[SevenNet-l3i5 (machine-learned potential)] cubic Heusler Mn3Ga (remark: not the ground state): frequency of the lowest Γ-point optical mode (negative values denote imaginary frequencies) = 87.06 cm⁻¹
[DFT (PBEsol)] PbSi2CGe2 (No. 156): bulk modulus K = 80 GPa
[DFT-LDA] GaB3As3Sb (No. 156): average volume per atom = 16 A^3/atom
[PBEsol+DMFT] RhCuAl2 (No. 123): maximum dynamically screened moment of a d shell in the paramagnetic state = 0.049 μB, largest equal-time local magnetic moment of any d shell = 1.099 μB, ratio of the quasiparticle effective mass to the band mass = 1.043
[HSEsol+SOC] VW4 (No. 166): calculated E_gap = 0.0 eV
[GAM] Fe2Co3Pd (No. 99), at the lattice parameters of Fe2Co3Ni: density of states N(E) averaged over approximately EF ± 0.2 eV = 1.021 states/eV per atom, spin polarization near the Fermi level = -72.46 %, maximum site-projected spin moment = 2.892 μB
[r2SCAN meta-GGA] ordered Hg0.4Zn0.6S0.8Se0.2 (No. 160): cell parameter a = 3.960 Å, c = 49.89 Å, density = 5.915 g cm⁻³, average nearest-neighbor distance = 2.405 Å
[r²SCAN-L] Mo6SnPt (No. 200): calculated E_gap = 0.0 eV
[r2SCAN meta-GGA] HfPdNi2Ge2 (No. 99), ε_biax = +3% in the (001) plane, all other strains zero (remark: doubtful): electron-phonon resistivity at 300 K = 104 μΩ·cm
[PBEsol+DMFT] Ru2Si3 (No. 139): calculated E_gap = 0.0 eV; vs observed: Ru2Si3 (orthorhombic, Pbcn): band gap 0.7 eV (resistivity vs temperature)
[PET-OMat-S (machine-learned potential)] CoAu (No. 129): frequency of the lowest Γ-point optical mode (negative values denote imaginary frequencies) = 57.11 cm⁻¹
[DFT-LDA] Cs2PbBr2At2 (I4/mmm), at 1.5 GPa: average volume per atom = 42 A^3/atom
[MACE-MPA-0+D3(BJ) (machine-learned potential)] SrCaLi2HfSe5 (No. 8): G_Hill = 28.00 GPa, Young's modulus E in the Hill approximation = 70.92 GPa, highest zone-center phonon frequency of the computed cell = 445.0 cm⁻¹, mixing enthalpy with respect to C2/m Sr2Li2HfSe5 and C2/m Ca2Li2HfSe5 = 2.736 meV atom⁻¹, Poisson's ratio (Voigt–Reuss–Hill average) = 0.266, longitudinal wave velocity of the polycrystalline aggregate = 4.093 km s⁻¹
[PBEsol+DMFT] Lu2HfIr3Co3In3 (No. 44) (remark: not the ground state): maximum dynamically screened moment of a d shell in the paramagnetic state = 0.620 μB, largest equal-time local magnetic moment of any d shell = 1.528 μB, ratio of the quasiparticle effective mass to the band mass = 2.118
[HISS] TlAlNAs (No. 160): average volume per atom = 19 A^3/atom
[MN12-SX] CsNa2RhCl6 (No. 148), under an applied pressure of 4 GPa: calculated smallest direct gap = 4.377 eV